Computed values

When MoCp(NO) adsorbed on Mo(111) is calculated with optB88-vdW//rev-vdW-DF2 (remark: the same calculation in rev-vdW-DF2 missed its lab check; some starts fell apart, so it may be short-lived), the ΔEf (vs. Mo(s), CH₄(g), NH₃(g), H₂O(g), H₂(g)) is 4.65 eV.
We ran DFT (r2SCAN) on an oxygen divacancy (V_O–V_O) in ordered Hf₀.₅Zr₀.₅O₂ (Pc) (on the O site with 2 Hf + 2 Zr neighbours at a mean 2.19 Å and the O site with 2 Hf + 2 Zr neighbours at a mean 2.19 Å, net spin 1 μB at charge -1 and 0 μB at charge -2, in a metastable form at charge -2) (remark: one charge is never the lowest (negative U); this method missed its lab check) and found that its double acceptor level (-/2-) above Ev is 4.33 eV and its double acceptor level (-/2-) below Ec is 0.14 eV.
We ran rev-vdW-DF2 on the reaction AlCpI* → Al(Cp)* + I* on Al/Cu-terminated θ-CuAl2(101) (remark: this method missed its lab check) and found that its activation barrier relative to the adsorbed reactant is 0.16 eV.
We ran hybrid DFT (HSE06) on substitutional N on an O site near the amorphous Al₂O₃/amorphous InGa₃Zn₂O₈ interface (5.2 Å into the amorphous Al2O3 from interface 1, at a site bonded to 4 Al) (remark: one site in one model; a metastable level; includes a wider rearrangement of the stack; this method missed its lab check) and found that its ε(+3/+2) − E_VBM, a-InGa₃Zn₂O₈ is 1.88 eV, its (+3/+2) charge transition level below the CBM of amorphous InGa₃Zn₂O₈ is 0.98 eV, its ε(+3/+2) − E_VBM, a-Al₂O₃ is 1.53 eV, its (+3/+2) charge transition level below the CBM of amorphous Al₂O₃ is 3.91 eV and its ε(+2/0) − E_VBM, a-InGa₃Zn₂O₈ is 1.73 eV.
We ran DFT (r2SCAN) on Re at the coincidence-site-lattice interface Ru(0001)/bcc Ta(110) (substituting on the most open Ru site, one solute atom per 0.76 nm², matched at 6:5 surface cells, rotated by 19.5°, Ta strained by 0.2% and -1.8%) (remark: not checked against measurements; an idealized interface, with no sites tried inside the Ta) and found that its ΔE_seg (bulk Ru substitutional reference, negative = exothermic segregation) is 0.26 eV.
We ran DFT (r2SCAN) on the 36 Ga atoms in amorphous gallium zinc oxide with an atomic Ga:Zn ratio of 1:1 (defect-free, quenched sample 4) (remark: not checked against measurements; a learned potential made the glass) and found that its atom-to-atom spread (1σ) of the initial-state Ga 1s shift is 0.22 eV, its most negative deviation of the initial-state gallium 1s binding energy from its mean is -0.44 eV and its highest Ga 1s binding energy shift from the atoms' average in the initial-state approximation is 0.44 eV.
When Zn substituting for Ta in amorphous Ru₅₀Ta₅₀ (mean over sites) is calculated with RPBE on r2SCAN geometries (remark: not checked against measurements; a learned potential made the glass; only 2 sites gave a value), the substitutional energy with respect to bulk zinc and bulk tantalum is 0.60 eV.
When Si₃H₈(ads) → SiH₃SiHSiH₃(ads) + H(ads) on iPr-amd-precovered (1.3 nm⁻²) Co/Si-terminated CoSi(100) (1.56 nm² cell, iPr-amd: N,N'-diisopropylacetamidinate) is calculated with RPBE//rev-vdW-DF2, the ETS − E(separately adsorbed products) is 0.07 eV and the saddle-point energy with respect to the gaseous reactant is -0.80 eV.
When lanthanum interstitial in amorphous Si₄O₅N₂ (charge +2, Fermi level at mid-gap, mean over cells' lowest sites) is calculated with DD-PBE0 on r2SCAN geometries (remark: not checked against measurements; a learned potential made the glass; charge or spin leaves the guest in some cells), the solution energy relative to a free La atom is -5.34 eV.
We ran DD-PBE0 on HSE06 geometries on Pd on Ga's site in zinc-blende GaAs (F-43m) (charge 0, spin 3/2, about Td symmetry, nucleus: Ga with 4 As at 2.45 to 2.46 Å, 3.99 Å from the atom with the most spin, mean of 12 alike) (remark: the ground state is unsure) and found that its ∫(ρ↑ − ρ↓) dV over the atom's Voronoi cell is 0.024 electrons.
We ran DFT (r2SCAN) on Ge on C's site at the Lomer edge dislocation in C (Fd3̄m) (Burgers vector 1/2⟨110⟩, line along ⟨110⟩, glide plane (001), core structure: 5/7 ring, one defect per 10.1 Å of line) (remark: this method missed its lab check in Si; the crystal between the cell's cores is strongly sheared) and found that its defect–dislocation binding energy at EF = EV + 0.05 eV, positive for attraction is 5.52 eV and its defect–dislocation binding energy at EF = EV + 3.5 eV, positive for attraction is 5.52 eV.
When the cadmium-cadmium pair (Cd_Ga–Cd_Ga) in zinc-blende GaP (charge -1, spin 1/2, about C2v symmetry, nucleus: P with 4 Ga at 2.35 to 2.36 Å, 6.61 Å from the atom with the most spin, mean of 4 alike) is calculated with r2SCAN on HSE06 geometries, the ∫(ρ↑ − ρ↓) dV over the atom's Voronoi cell is 0.014 electrons.
When Mg on Al's site next to Si on Al's site in theta-Al2O3 (C2/m) (charge -1, spin 1/2, on the Al site with 4 O at a mean 1.77 Å and the Al site with 6 O at a mean 1.93 Å, about C1 symmetry, nucleus: O with 1 Si at 1.71 Å and 2 Al at 1.82 to 1.84 Å, 1.71 Å from the atom with the most spin) is calculated with r2SCAN on HSE06 geometries (remark: this charge is never the stable one; in a test radical the isotropic part was over 25% off the all-electron value), the isotropic ¹⁷O HFCC is -165 MHz and the A_dip(¹⁷O) (A∥ = A_iso + 2A_dip) is -15.1 MHz.
When an O atom (bonded to 3 In and 1 Zn; 3.94 Å from the defect) at an O vacancy (charge 0; the missing O was bonded to 3 In; nearest metals In at 1.6 Å, In at 1.9 Å, In at 2.1 Å, In at 3.6 Å and In at 3.6 Å) in amorphous indium zinc oxide with an atomic In:Zn ratio of 5:1 is calculated with DFT (r2SCAN) (remark: not checked against measurements; a learned potential made the glass; with the core hole its sign may differ), the O 1s binding energy shift without final-state effects, relative to the O average in the defect-free film is -0.76 eV and the initial-state O 1s core-level shift (CLS) from the same atom's binding energy in the pristine structure is -0.07 eV.
We ran hybrid DFT (HSE06) on bismuth on the lanthanum site in hexagonal La₂O₃ (net spin 0 μB at charge +2 and 1 μB at charge +1) (remark: one charge is never the lowest (negative U)) and found that its double donor level (2+/+) above Ev is 1.92 eV and its double donor level (2+/+) below Ec is 3.32 eV.
When a free-standing 1.12 nm thick (0001) film of Re (P6₃/mmc) (5 atomic layers) is calculated with DFT (r2SCAN) (remark: this method missed its lab check on elements' work functions), the Φ is 5.06 eV.
When a single Co adatom on Cu(100) with Ta in a quarter of its top layer is calculated with r2SCAN+rVV10 (remark: this method missed its lab check on metal adatoms; the adatom is metastable, as it's lower once it enters or rearranges the surface; the adatom is partly embedded, or the surface buckles under it; the added element's arrangement is assumed), the adsorption energy referenced to the isolated gas-phase atom (negative if bound) is -4.703 eV.
When a C atom (in C7H10NZr; bonded to 3 H and N) of the adsorbed product of the step O-Zr(C5H5)(NMe2)2* → O-Zr(C5H5)(NMeCH2)* + HNMe2 (earlier: ZrCp(NMe2)3 binds at O-H and loses NMe2 as HNMe2) on hydroxylated m-ZrO₂(1̄11) slab with 4.5 bridge-bonded OH per nm² of surface (coverage 0.75 per nm²) is calculated with r2SCAN ΔSCF on r2SCAN+rVV10 geometries (remark: its lab check passed, but had no case like this; the product may have lower forms), the EB(C 1s) (adsorbate-free surface E_vac = 0, calibrated to one experimental line) is 290.06 eV.
We ran hybrid DFT (HSE06) on an intact Hf–O bond close to the HfO₂/GaAs(110) interface (1.8 Å into the amorphous HfO2 from interface 1, the upper (110) face of GaAs against HfO2, total charge 0, reaction: Hf-O + H2 → Hf-H + H-O) (remark: one path at one site in one model; the reactants have a lower arrangement; the products have a lower arrangement; not checked against measurements) and found that its total-energy change from initial to final state is 0.69 eV.
We ran PBEsol ΔSCF on HSE06 geometries on an Al atom (bonded to 4 O at 1.77 to 1.88 Å; 2.0 Å from the defect's centre; 2.8 Å into the amorphous Al2O3 from the interface at the Ga face (0001) of Al0.25Ga0.75N) at an O vacancy (charge +1; spin moment 1 μB; 3.0 Å into the amorphous Al2O3 from the interface at the Ga face (0001) of Al0.25Ga0.75N) in a stack of Al2O3 on Al0.25Ga0.75N(0001) (remark: atoms' shifts narrowly missed their lab check; one small model of the interface; the glass has partly ordered; the frozen core made Al's shifts 12% off in test molecules; includes this model's interface dipole) and found that its initial-state contribution to the Al 2p core-level shift relative to the mean line position inside defect-free Al₀.₂₅Ga₀.₇₅N is 0.53 eV and its ΔEB(Al 2p), final-state component, referred to the average line inside the Al₀.₂₅Ga₀.₇₅N in the defect-free structure is 0.20 eV.
When the first intermediate in the aqueous cleavage of the Ge-O bond of GeF3-OSi(OH)3 (a cluster model of a silicate of Ge) by H2O2 (keeping its O-O bond) (3 further explicit waters, etchant at 1 mol/L, associative path; at this point: adduct) is calculated with ωB97M-V/SMD//B3LYP-D4, the WBI of the Ge–O bond to the leaving group is 0.73, the intrinsic atomic orbital (IAO) charge on the Ge center is 1.91 e and the q_IAO(leaving O) is -0.98 e.
When a regular Ga-O bond near the interface of SiO2 on the polar faces of GaN (0.0 Å into the GaN from interface 1, the Ga face, (0001), of GaN against SiO2, total charge 0, reaction: Ga-O + H2O → Ga-OH + H-O) is calculated with HISS (remark: one path at one site in one model; the end is hardly a minimum; not checked against measurements), the energy of the reaction-path end point relative to the neutral site and H₂O at infinite separation is -1.27 eV.
When a complex of vanadium on the silicon site and interstitial fluorine in 4H-SiC (4H polytype, charge -2, spin 1, on the hexagonal site of Si, about Cs symmetry, nucleus: F with 2 Si at 1.86 Å and 1 V at 1.92 Å, part of the defect, 1.92 Å from the atom with the most spin) is calculated with r2SCAN on HSE06 geometries (remark: in a test radical the isotropic part was over 25% off the all-electron value), the isotropic ¹⁹F hyperfine coupling constant is 6.14 MHz and the anisotropic hf coupling A_aniso of ¹⁹F (A∥ = A_iso + 2A_aniso) is 5.13 MHz.
When the aqueous cleavage of the Ge-Ge bond of Ge(GeH3)(OH)2-GeH3 (a cluster model of germanium) by two HF (3 further explicit waters, etchant at 1 mol/L, its parts already together, associative path) is calculated with LC-ωPBE-D3(BJ)/SMD//B3LYP-D4 (remark: this method missed its lab check), the ΔG of the reactant complex vs. separated reactants (25 °C) is 17.3 kJ mol⁻¹ and the G_rel of the product complex (25 °C, reference: infinitely separated reactants) is 2.4 kJ mol⁻¹.
When gaseous HfCl(OH) (name: chloro(hydroxo)hafnium) is calculated with G0W0@ωB97X-D3(BJ)//ωB97X-D3(BJ) (remark: not checked against measurements; the spin-orbit correction may lower a closed shell slightly too much), the vertical ionization energy from occupied level 7 (counted from the HOMO, degenerate levels as one) is 30.5 eV.
When the reaction W-O + HCl → W-Cl + H-O of one molecule with one W-O bond in amorphous WO3 (at one 1.76 Å bond picked for a low product, with the attacked W bonded to 5 O, and the leaving O to 2 W at an angle of 126° to the bond, before the molecule comes) is calculated with r2SCAN+rVV10 (remark: a learned potential made the glass; its cells are open ones, with large voids), the Bader effective charge of the W being attacked is 2.94 e and the Bader charge on the leaving O atom is -1.01 e.
When the homogeneous gas-phase protolytic reaction between NbH₂Cl₃ and H₂ producing NbH₃Cl₂ and HCl is calculated with r2SCAN-D4//ωB97X-D3(BJ) (remark: the same calculation in ωB97M-V missed its lab check on activation energies; the saddle lies below the separated products), the Δ‡H at 298 K (singlet PES, referenced to separated reactants) is 115.5 kJ mol⁻¹.
We ran DD-PBE0 on r2SCAN geometries on platinum interstitial in amorphous Si₂N₂O (mean over cells' lowest sites) (remark: not checked against measurements; a learned potential made the glass; the guest binds to a flaw of the glass in some cells; charge or spin leaves the guest in some cells; inside a band) and found that its triple donor level (3+/2+) above Ev is -0.54 eV.
When the reaction O-AlMe(OiPr)* + OH → O-Al(OiPr)(CH2)* + H2O (hydrogen abstraction by a radical; following O-H* + AlMe2(OiPr) → O-AlMe(OiPr)* + CH4; the grafted Al is bonded to one O and one OH of the surface) on α-cristobalite SiO2(101) with 4.9 single silanols per nm² (1.63 nm² cell) is calculated with r2SCAN+rVV10 (remark: not checked against measurements), the net energy change from isolated reactants to isolated products is -0.80 eV, the E(adsorbed products before desorption) − E(separated reactants) is -1.77 eV and the energy cost of releasing the product molecule from the surface into the gas phase is 0.97 eV.
We ran r2SCAN + T-matrix and Boltzmann transport on C on O's site in alpha-Ga2O3 (R-3c) (charge -1, 1 unpaired electron, no free-carrier scattering, 1e20 defects/cm³) (remark: this method missed its lab check on dopants that give free carriers; the defect's scattering is probably a little low; leaves out scattering by the defect's spin or reorientation; the change in the bonds probably reaches beyond the atoms calculated) and found that its in-plane (⊥ c) lattice thermal conductivity at room temperature is 15.2 W/m·K and its c-axis lattice thermal conductivity κL at room temperature is 16.0 W/m·K.
We ran hybrid DFT (HSE06) on the niobium-scandium pair (Nb_Hf–Sc_Hf) in monoclinic HfO₂ (P2₁/c) (charge -1, spin 1/2, about C1 symmetry, nucleus: Sc with 7 O at 2.06 to 2.31 Å, part of the defect, 3.85 Å from the atom with the most spin) (remark: transition-metal guests' couplings missed their lab check) and found that its isotropic component of the ⁴⁵Sc hyperfine interaction is 3.71 MHz and its ⁴⁵Sc dipolar hyperfine coupling constant T (A∥ = a_iso + 2T) is 0.74 MHz.
We ran LAK on r2SCAN geometries on an In atom (bonded to 5 O at 2.08 to 2.21 Å) in a-In–Ga–Zn–O with cation ratio In:Ga:Zn = 5:1:3 (defect-free, quenched sample 5) (remark: such values missed their lab check, which had only other elements; a learned potential made the glass) and found that its ¹¹⁵In quadrupolar coupling constant C_Q is 256 MHz.